First-principles data

HSE06 on r2SCAN geometries gives an O atom (bonded to 1 In, 1 Ga and 1 Zn; 2.93 Å from the defect) at interstitial H (charge -1; as H on metal; nearest metals Ga at 1.6 Å, Zn at 3.0 Å, In at 3.0 Å, Zn at 3.1 Å and Ga at 3.2 Å) in amorphous InGaZnO4 (cooled at 270 K/ps) (remark: such values missed their lab check; a learned potential made the glass; usually not the lowest form at this charge; includes a lasting rearrangement of the glass) a quadrupole coupling C_Q of ¹⁷O of 4.98 MHz.